{"compound": "O dangling bond backed by one Si near the amorphous SiO2/monolayer MoS2 interface", "system": "depth in a-SiO2 = 0.8 Å, relative to interface 2", "method": "HSE06+D3(BJ)", "remark": "one site in one model; a metastable level; includes a wider rearrangement of the stack; this method missed its lab check", "(+1/0) charge transition level above the VBM of monolayer MoS2 [eV]": 1.04, "(0/-1) charge transition level above the VBM of monolayer MoS2 [eV]": 0.68}